Relaxed structures from a DFT study of Li on Ga's site at the threading screw (c-type) dislocation in GaN (P63mc)

They can include metastable forms and reference structures, such as a clean host or a free molecule. Learned potentials proposed many of the starting structures, and made any amorphous part.

The defect in the dipole's cell (Ga335LiN336, charge +2, net moment 2 μB), relaxed in r2SCAN:
672
Lattice="17.5781 -19.2567 2.5678 20.6375 19.2567 -2.5087 0 0 10.3674" pbc="T T T"
N 15.381 13.296 -1.373
N 16.967 10.534 -1.332
N 23.313 10.558 -1.31
N 24.891 13.328 -1.294
N 20.138 10.551 -1.243
N 18.54 13.314 -1.177
N 21.716 13.323 -1.157
N 23.285 16.092 -0.983
Ga 13.756 8.696 -0.909
Ga 26.525 8.727 -0.904
N 20.106 16.084 -0.933
Ga 15.349 11.448 -0.787
Ga 15.356 5.951 -0.659
Ga 24.935 5.98 -0.7
Ga 16.948 8.703 -0.681
Ga 23.334 8.722 -0.679
Ga 24.923 11.473 -0.739
Ga 20.141 8.715 -0.602
Ga 18.536 11.46 -0.612
Ga 21.73 11.467 -0.598
Ga 16.933 14.207 -0.552
Ga 18.552 5.962 -0.516
Ga 21.745 5.973 -0.527
Ga 23.314 14.219 -0.506
Ga 23.348 3.236 -0.368
Ga 20.121 14.212 -0.45
Ga 16.968 3.214 -0.335
Ga 20.161 3.222 -0.293
N 4.252 3.231 -0.238
Ga 18.51 16.956 -0.22
Ga 21.694 16.963 -0.213
Ga 12.216 0.476 -0.001
Ga 15.398 0.47 -0.021
Ga 18.585 0.47 -0.009
Ga 21.77 0.479 -0.007
N 32.83 3.249 0.011
N 7.498 3.22 0.077
Ga 2.628 2.284 0.244
N 9.306 0.319 0.28
Ga 23.395 -2.271 0.377
Ga 5.825 2.279 0.37
Ga 34.46 2.276 0.4
N 28.283 -3.203 0.532
Ga 13.834 -2.284 0.465
N 9.052 5.945 0.514
N 31.237 5.979 0.46
Ga 26.604 -2.285 0.64
N 29.608 3.236 0.608
Ga 31.287 2.268 0.655
N 10.62 8.698 0.706
N 29.656 8.735 0.719
N 29.794 -5.966 0.833
Ga 24.981 -5.029 0.79
N 8.955 -3.15 0.77
N 10.734 3.212 0.823
Ga 32.882 5.036 0.845
N 7.427 -5.925 0.912
Ga 12.248 -5.034 0.891
Ga 10.651 -2.272 0.901
Ga 9.049 2.394 0.883
Ga 7.392 5.031 0.885
N 28.072 5.967 0.905
N 12.225 5.942 0.979
N 13.796 8.695 1.047
Ga 10.65 -7.773 1.127
Ga 26.564 -7.796 1.092
N 26.488 8.731 1.051
Ga 28.147 -5.04 1.215
N 31.385 -3.183 1.171
Ga 8.985 7.778 1.159
N 15.39 11.442 1.167
N 24.898 11.496 1.216
N 5.81 -3.165 1.318
N 26.548 3.137 1.3
Ga 29.724 5.037 1.291
N 15.381 5.921 1.298
N 24.923 5.939 1.255
N 16.969 8.688 1.273
N 23.321 8.714 1.276
N 18.552 11.467 1.342
Ga 9.062 -4.994 1.352
N 13.807 3.142 1.434
Ga 10.584 5.034 1.399
N 18.562 5.931 1.439
N 21.745 5.941 1.428
N 20.144 8.705 1.352
N 21.725 11.479 1.356
N 16.967 14.229 1.404
N 23.302 14.252 1.448
Ga 7.476 -7.773 1.486
Ga 29.741 -7.803 1.464
N 34.51 -3.172 1.547
N 28.447 0.298 1.507
Ga 12.167 7.788 1.545
Ga 28.117 7.807 1.526
N 20.13 14.238 1.504
N 16.982 3.165 1.622
N 23.36 3.17 1.588
Ga 31.337 -5.054 1.703
Ga 29.734 -2.369 1.663
N 7.173 -0.378 1.69
N 20.17 3.174 1.663
Ga 13.759 10.532 1.66
Ga 26.52 10.566 1.704
N 18.531 16.995 1.735
N 21.7 17.001 1.741
Ga 5.87 -5.037 1.782
N 4.163 -0.394 1.817
Ga 28.21 2.281 1.792
Ga 26.553 5.043 1.784
Ga 15.354 7.784 1.843
Ga 24.938 7.803 1.829
Ga 7.393 -2.275 1.892
N 1.018 -0.41 1.866
N 29.671 -0.37 1.938
N 32.903 -0.391 1.913
N 36.064 -0.411 1.942
N 15.413 0.4 1.936
N 18.595 0.417 1.947
N 24.999 0.39 1.905
Ga 13.762 5.035 1.87
Ga 16.952 10.527 1.9
Ga 23.333 10.556 1.919
Ga 15.366 13.254 1.862
Ga 24.921 13.316 1.934
N 12.247 0.32 1.962
N 21.788 0.419 1.95
Ga 18.55 7.791 1.994
Ga 21.744 7.801 1.99
Ga 20.139 10.546 1.988
Ga 12.23 2.253 2.051
Ga 16.96 5.043 2.092
Ga 20.156 5.049 2.149
Ga 23.352 5.053 2.061
Ga 18.536 13.289 2.054
Ga 21.726 13.3 2.072
Ga 4.237 -2.285 2.197
N 20.21 -2.328 2.25
Ga 32.906 -2.303 2.19
N 2.62 2.347 2.2
Ga 24.966 2.301 2.243
Ga 23.308 16.054 2.244
N 15.399 -16.025 2.316
N 18.61 -16.026 2.26
N 17.015 -2.334 2.266
N 23.415 -2.332 2.334
Ga 8.779 0.358 2.311
Ga 15.391 2.294 2.31
N 5.811 2.369 2.32
Ga 20.114 16.042 2.295
N 13.83 -2.348 2.418
Ga 18.575 2.3 2.384
Ga 21.766 2.306 2.375
N 34.439 2.335 2.363
N 17.003 -13.289 2.504
N 20.214 -13.29 2.515
N 18.612 -5.071 2.475
N 21.811 -5.068 2.529
N 13.796 -13.279 2.649
N 18.609 -10.55 2.604
N 17.01 -7.81 2.621
N 20.212 -7.81 2.613
N 15.414 -5.074 2.571
N 26.645 -2.376 2.61
Ga 2.592 0.459 2.602
Ga 5.701 0.468 2.604
N 31.228 2.397 2.647
N 23.427 -13.298 2.701
N 21.816 -10.553 2.686
N 15.404 -10.547 2.677
N 25.007 -5.067 2.744
Ga 13.858 -0.453 2.742
Ga 17.011 -0.452 2.687
Ga 20.186 -0.448 2.687
Ga 23.364 -0.444 2.71
Ga 34.49 0.438 2.724
Ga 31.406 0.523 2.697
Ga 37.65 0.451 2.682
Ga 17.012 -16.974 2.814
N 13.809 -7.806 2.783
N 23.412 -7.809 2.758
N 12.221 -5.073 2.845
Ga 26.506 -0.493 2.752
N 7.433 5.037 2.839
N 32.846 5.073 2.803
N 25.016 -10.558 2.924
N 12.202 -10.53 2.898
N 10.665 -2.361 2.871
N 8.98 2.226 2.853
N 26.6 -7.809 3.048
Ga 18.614 -3.203 2.966
Ga 21.795 -3.198 3.006
Ga 4.199 3.208 2.988
Ga 15.418 -14.223 3.127
Ga 18.605 -14.223 3.065
N 10.607 -7.764 3.085
Ga 15.442 -3.208 3.053
Ga 10.808 -0.498 3.079
N 9.032 7.761 3.118
Ga 21.791 -14.225 3.156
Ga 17.015 -11.47 3.234
Ga 20.2 -11.47 3.241
Ga 17.024 -5.961 3.193
Ga 20.204 -5.957 3.176
N 28.196 -5.08 3.173
Ga 24.98 -3.196 3.191
Ga 32.873 3.197 3.236
Ga 15.428 -8.716 3.332
Ga 18.611 -8.715 3.251
Ga 21.793 -8.714 3.323
Ga 23.382 -5.955 3.313
N 9.008 -4.977 3.315
Ga 12.294 -3.226 3.339
Ga 7.374 3.163 3.295
N 29.64 5.021 3.254
Ga 13.83 -11.463 3.38
Ga 23.382 -11.473 3.409
N 29.785 -7.806 3.42
N 7.431 -7.75 3.444
Ga 13.848 -5.966 3.369
N 10.632 4.971 3.363
Ga 24.97 -8.72 3.546
N 12.206 7.755 3.502
N 28.071 7.791 3.482
Ga 12.238 -8.699 3.558
Ga 26.549 -5.971 3.625
N 29.905 -2.518 3.563
N 13.788 10.532 3.616
Ga 10.654 -11.457 3.666
Ga 10.65 -5.932 3.715
N 31.409 -5.088 3.66
N 5.84 -4.977 3.74
N 27.976 2.226 3.732
N 26.473 5.027 3.738
Ga 8.98 5.925 3.74
Ga 31.295 5.948 3.685
N 26.485 10.562 3.66
Ga 28.172 -3.277 3.779
N 13.803 4.991 3.827
N 15.38 7.767 3.798
N 24.9 7.795 3.784
N 15.363 13.312 3.817
Ga 9.062 -8.692 3.888
Ga 28.149 -8.721 3.883
N 7.421 -2.16 3.853
Ga 29.674 3.196 3.853
N 18.555 7.781 3.947
N 21.728 7.793 3.943
Ga 10.573 8.698 3.934
Ga 29.703 8.719 3.946
N 16.961 10.542 3.854
N 20.134 10.555 3.942
N 23.31 10.56 3.874
N 24.888 13.328 3.89
Ga 9.06 -3.162 3.983
N 12.256 2.189 4
Ga 10.608 3.166 4.046
N 16.973 5.013 4.046
N 23.314 5.033 4.014
N 18.531 13.323 4.009
N 21.711 13.326 4.028
Ga 29.749 -5.983 4.06
Ga 7.471 -5.93 4.139
N 32.96 -2.27 4.145
Ga 29.73 -0.712 4.089
N 20.147 5.025 4.102
Ga 28.117 5.968 4.131
N 4.244 -2.233 4.152
N 24.883 2.27 4.195
Ga 12.165 5.941 4.207
N 23.279 16.094 4.201
N 15.392 2.249 4.264
N 18.567 2.264 4.338
N 21.736 2.272 4.329
Ga 13.754 8.703 4.275
Ga 26.523 8.725 4.279
N 20.096 16.09 4.252
Ga 15.342 11.459 4.399
Ga 24.921 11.473 4.445
Ga 31.389 -3.323 4.462
Ga 5.881 -3.178 4.545
N 5.833 0.534 4.535
Ga 26.514 3.246 4.517
Ga 15.355 5.955 4.525
Ga 24.93 5.982 4.482
Ga 16.945 8.708 4.503
Ga 23.332 8.724 4.505
N 16.975 -0.489 4.642
N 20.158 -0.484 4.641
N 2.631 0.498 4.555
N 37.653 0.488 4.638
Ga 20.138 8.719 4.581
Ga 18.532 11.466 4.573
Ga 21.727 11.47 4.586
Ga 16.92 14.221 4.633
N 13.764 -0.499 4.698
N 23.31 -0.483 4.662
N 26.375 -0.487 4.699
N 31.268 0.39 4.669
N 34.461 0.472 4.681
Ga 13.764 3.21 4.662
Ga 18.549 5.966 4.668
Ga 21.739 5.977 4.656
Ga 20.116 14.216 4.735
Ga 23.311 14.22 4.678
N 17.002 -16.92 4.771
Ga 34.51 -3.227 4.774
Ga 27.98 0.506 4.788
Ga 16.965 3.216 4.849
Ga 23.332 3.242 4.811
N 18.597 -3.227 4.921
Ga 7.471 -0.406 4.933
N 4.245 3.236 4.946
Ga 20.151 3.226 4.891
N 18.604 -14.178 5.019
N 15.387 -3.227 5.009
N 21.8 -3.227 4.962
N 10.426 -0.352 5.037
Ga 18.497 16.963 4.968
Ga 21.687 16.965 4.971
N 15.403 -14.183 5.082
N 21.805 -14.174 5.109
N 17.002 -5.966 5.147
N 20.21 -5.968 5.131
N 25.003 -3.23 5.146
Ga 1.039 -0.463 5.096
Ga 4.237 -0.454 5.055
Ga 32.86 -0.506 5.143
N 17.005 -11.444 5.188
N 20.209 -11.443 5.194
N 18.608 -8.706 5.205
Ga 36.066 -0.477 5.175
Ga 12.197 0.483 5.206
Ga 15.387 0.471 5.167
Ga 18.569 0.471 5.175
Ga 21.733 0.482 5.179
Ga 24.859 0.521 5.153
N 32.795 3.196 5.197
N 13.803 -11.444 5.335
N 15.402 -8.704 5.286
N 21.815 -8.712 5.278
N 13.791 -5.958 5.325
N 23.415 -5.971 5.269
N 12.155 -3.198 5.301
N 7.49 3.224 5.26
N 23.415 -11.46 5.363
N 9.238 0.416 5.404
Ga 2.623 2.286 5.427
Ga 15.414 -16.059 5.541
Ga 18.598 -16.052 5.488
N 12.197 -8.699 5.514
N 25.015 -8.723 5.503
Ga 17.005 -2.284 5.495
Ga 20.19 -2.282 5.478
N 10.607 -11.462 5.623
N 26.615 -5.961 5.584
Ga 13.821 -2.282 5.649
Ga 23.37 -2.271 5.557
Ga 5.815 2.286 5.558
Ga 34.453 2.259 5.584
N 31.233 5.966 5.641
Ga 17.01 -13.304 5.733
Ga 20.193 -13.3 5.744
N 10.585 -5.933 5.673
Ga 18.608 -5.038 5.705
N 28.23 -3.173 5.718
N 9.053 5.946 5.698
Ga 18.606 -10.548 5.834
N 9.017 -8.698 5.844
N 28.196 -8.73 5.84
Ga 20.202 -7.793 5.843
Ga 15.424 -5.038 5.801
Ga 21.792 -5.036 5.759
Ga 26.537 -2.269 5.808
N 29.598 3.198 5.799
Ga 13.832 -13.302 5.878
Ga 23.379 -13.312 5.926
Ga 21.793 -10.551 5.916
Ga 15.423 -10.548 5.907
Ga 17.017 -7.793 5.852
Ga 31.267 2.2 5.872
N 10.621 8.705 5.89
N 29.657 8.73 5.902
Ga 13.831 -7.791 6.013
Ga 23.386 -7.795 5.988
N 29.78 -5.952 6.016
Ga 24.968 -5.033 5.976
N 8.939 -3.146 5.958
N 10.737 3.212 6.019
Ga 32.869 5.01 6.029
Ga 12.239 -10.544 6.125
N 7.424 -5.925 6.095
Ga 12.239 -5.028 6.075
Ga 10.628 -2.267 6.115
Ga 9.041 2.394 6.077
Ga 7.391 5.034 6.069
N 28.071 5.96 6.085
Ga 24.977 -10.559 6.152
N 12.225 5.946 6.163
N 13.794 8.703 6.231
N 26.488 8.728 6.235
Ga 10.648 -7.773 6.312
Ga 26.564 -7.79 6.278
Ga 8.986 7.78 6.343
Ga 28.139 -5.008 6.406
N 31.346 -3.153 6.394
N 24.914 5.948 6.439
N 15.38 11.466 6.352
N 24.896 11.494 6.4
Ga 9.057 -4.994 6.538
N 5.805 -3.165 6.504
N 26.516 3.164 6.48
Ga 29.724 5.028 6.467
N 15.378 5.923 6.482
N 16.964 8.697 6.457
N 20.141 8.709 6.535
N 23.318 8.717 6.459
N 18.547 11.474 6.526
N 21.722 11.481 6.539
Ga 29.736 -7.792 6.647
N 13.804 3.138 6.623
Ga 10.586 5.036 6.589
N 18.559 5.935 6.623
N 21.739 5.945 6.611
N 16.957 14.247 6.586
N 23.301 14.252 6.632
Ga 7.474 -7.774 6.67
N 34.489 -3.153 6.733
Ga 12.167 7.792 6.729
Ga 28.118 7.802 6.708
N 20.126 14.241 6.688
Ga 29.714 -2.219 6.817
N 28.273 0.366 6.828
N 16.98 3.166 6.806
N 20.164 3.177 6.847
N 23.348 3.178 6.771
Ga 13.755 10.543 6.843
Ga 31.312 -5.034 6.901
N 7.16 -0.377 6.868
Ga 28.17 2.323 6.937
Ga 26.52 10.563 6.887
N 18.524 17 6.921
N 21.7 17.002 6.925
Ga 5.867 -5.036 6.966
N 4.156 -0.392 7.006
N 29.505 -0.228 7.032
Ga 26.543 5.055 6.962
Ga 15.351 7.787 7.026
Ga 24.934 7.807 7.013
Ga 15.348 13.287 7.042
Ga 7.384 -2.262 7.081
N 1.004 -0.408 7.052
N 36.028 -0.404 7.132
N 32.773 -0.345 7.123
N 15.41 0.395 7.122
N 18.592 0.418 7.132
N 21.779 0.423 7.138
N 24.974 0.417 7.114
Ga 13.76 5.033 7.054
Ga 16.944 10.539 7.082
Ga 23.33 10.557 7.103
Ga 24.919 13.313 7.117
N 12.235 0.292 7.153
Ga 12.233 2.229 7.242
Ga 23.346 5.059 7.245
Ga 18.547 7.795 7.177
Ga 21.741 7.805 7.174
Ga 20.135 10.55 7.171
Ga 18.528 13.298 7.236
Ga 16.958 5.044 7.275
Ga 20.153 5.052 7.333
Ga 21.723 13.302 7.256
N 18.604 -16.027 7.444
Ga 4.233 -2.284 7.38
N 17.015 -2.336 7.449
N 20.206 -2.327 7.434
Ga 32.882 -2.265 7.384
N 2.614 2.348 7.383
Ga 24.954 2.322 7.431
Ga 23.307 16.054 7.427
N 15.388 -16.034 7.498
N 23.404 -2.326 7.516
Ga 8.797 0.345 7.503
Ga 15.391 2.29 7.494
N 34.431 2.345 7.541
N 5.803 2.37 7.507
Ga 20.109 16.045 7.478
N 13.832 -2.361 7.6
Ga 18.573 2.3 7.568
Ga 21.761 2.309 7.559
N 16.998 -13.293 7.687
N 20.211 -13.289 7.699
N 18.612 -5.072 7.659
N 21.81 -5.067 7.714
N 13.786 -13.298 7.834
N 18.608 -10.552 7.787
N 17.009 -7.814 7.805
N 20.212 -7.811 7.797
N 15.417 -5.079 7.755
N 26.609 -2.34 7.776
Ga 2.585 0.459 7.785
Ga 5.707 0.467 7.787
N 31.211 2.38 7.843
N 23.426 -13.294 7.883
N 15.401 -10.555 7.861
N 21.816 -10.551 7.87
N 23.413 -7.805 7.943
N 25.004 -5.054 7.932
Ga 13.847 -0.463 7.922
Ga 17.009 -0.454 7.871
Ga 26.534 -0.456 7.881
Ga 20.184 -0.447 7.872
Ga 23.363 -0.439 7.893
Ga 34.426 0.447 7.897
Ga 37.63 0.453 7.866
Ga 17.007 -16.976 7.997
N 13.811 -7.816 7.966
N 12.23 -5.092 8.027
N 8.963 2.26 8.04
N 7.423 5.052 8.023
N 32.842 5.069 7.982
N 25.018 -10.553 8.108
N 12.2 -10.538 8.081
N 10.68 -2.424 8.07
Ga 31.196 0.478 8.077
Ga 18.603 -14.224 8.249
N 26.604 -7.791 8.233
Ga 15.445 -3.212 8.235
Ga 18.614 -3.204 8.15
Ga 21.794 -3.196 8.189
Ga 4.194 3.209 8.172
Ga 15.414 -14.231 8.312
Ga 21.789 -14.221 8.34
N 10.608 -7.773 8.268
Ga 10.715 -0.541 8.273
N 9.032 7.763 8.301
Ga 17.014 -11.474 8.418
Ga 20.199 -11.469 8.425
Ga 18.611 -8.716 8.435
Ga 17.026 -5.964 8.377
Ga 20.204 -5.957 8.36
N 28.197 -5.026 8.364
Ga 24.983 -3.178 8.371
Ga 32.865 3.187 8.417
N 29.645 5.045 8.425
Ga 15.429 -8.723 8.516
Ga 21.794 -8.713 8.507
Ga 23.384 -5.95 8.496
N 9.006 -4.997 8.497
Ga 12.307 -3.247 8.531
Ga 7.371 3.177 8.469
N 10.63 4.973 8.549
Ga 13.826 -11.474 8.563
Ga 23.383 -11.469 8.592
N 7.43 -7.757 8.627
N 29.782 -7.786 8.603
Ga 13.853 -5.977 8.552
Ga 12.239 -8.706 8.741
Ga 24.975 -8.712 8.729
N 29.838 -2.233 8.749
N 12.207 7.752 8.686
N 28.072 7.795 8.665
Ga 10.653 -11.465 8.849
Ga 26.559 -5.944 8.804
N 31.382 -5.029 8.849
N 13.793 10.525 8.798
N 26.487 10.563 8.843
Ga 10.654 -5.94 8.896
N 5.839 -4.985 8.924
Ga 28.221 -3.184 8.922
N 28.034 2.256 8.899
N 26.486 5.027 8.92
Ga 8.977 5.926 8.921
Ga 31.302 5.958 8.869
N 7.425 -2.184 9.039
Ga 29.718 3.233 9.024
N 13.802 4.988 9.011
N 15.382 7.763 8.981
N 24.904 7.792 8.968
Ga 9.062 -8.697 9.071
Ga 28.15 -8.712 9.066
N 18.558 7.777 9.13
N 21.731 7.789 9.127
Ga 10.574 8.695 9.117
Ga 29.705 8.722 9.13
Ga 29.739 -5.958 9.243
Ga 9.072 -3.182 9.156
N 12.245 2.181 9.189
Ga 10.57 3.148 9.191
N 16.976 5.01 9.23
N 23.322 5.028 9.199
Ga 7.471 -5.938 9.323
N 4.247 -2.237 9.336
N 32.948 -2.222 9.333
N 20.152 5.022 9.287
Ga 28.124 5.976 9.318
N 15.393 2.248 9.448
N 24.916 2.274 9.385
Ga 12.162 5.936 9.389
N 18.574 2.263 9.522
N 21.752 2.269 9.513
Ga 31.311 -3.219 9.577
Ga 5.881 -3.188 9.726
N 2.641 0.497 9.738
N 5.863 0.519 9.725
Ga 26.532 3.263 9.715
N 16.989 -0.489 9.827
N 20.185 -0.482 9.827
N 23.373 -0.48 9.848
N 26.566 -0.446 9.839
N 37.659 0.491 9.82
Ga 13.76 3.207 9.841
N 13.783 -0.505 9.881
N 34.474 0.5 9.851
N 16.996 -16.918 9.954
Ga 34.489 -3.208 9.957
N 31.261 0.548 9.99
Ga 28.038 0.689 9.996
N 18.607 -3.225 10.106
N 21.82 -3.221 10.147
Ga 7.506 -0.44 10.096
N 18.602 -14.178 10.203
N 15.398 -3.229 10.192
Li 30.05 -0.842 10.191
Ga 4.248 -0.458 10.234
N 15.401 -14.183 10.266
N 21.801 -14.172 10.293
N 17.007 -5.966 10.331
N 20.215 -5.965 10.314
N 25.046 -3.207 10.337
Ga 1.044 -0.462 10.277
Ga 36.066 -0.467 10.349
N 10.499 -0.429 10.263
Ga 32.86 -0.443 10.314
Ga 24.948 0.505 10.309
N 17.005 -11.444 10.371
N 20.209 -11.442 10.378
N 18.61 -8.705 10.388
N 23.412 -11.455 10.546
N 13.803 -11.445 10.517
N 15.405 -8.706 10.47
N 21.816 -8.707 10.461
N 13.799 -5.963 10.509
N 23.424 -5.963 10.453
N 12.18 -3.215 10.493
Ga 15.408 -16.061 10.726
Ga 18.593 -16.052 10.672
N 12.2 -8.698 10.697
N 25.016 -8.722 10.685
Ga 17.014 -2.284 10.678
Ga 20.203 -2.281 10.661
N 10.611 -11.456 10.805
N 26.621 -5.966 10.763
Ga 17.009 -13.304 10.917
Ga 20.191 -13.299 10.928
N 10.591 -5.935 10.856
Ga 18.612 -5.037 10.889
Ga 21.798 -5.033 10.943
Ga 18.606 -10.547 11.018
N 9.019 -8.697 11.027
N 28.199 -8.732 11.023
Ga 17.018 -7.793 11.036
Ga 20.203 -7.791 11.027
Ga 15.429 -5.039 10.984
Ga 13.829 -13.305 11.059
Ga 23.373 -13.306 11.11
Ga 15.423 -10.549 11.09
Ga 21.791 -10.547 11.099
Ga 13.835 -7.793 11.197
Ga 23.389 -7.792 11.171
Ga 24.976 -10.559 11.335
Ga 12.242 -10.541 11.309
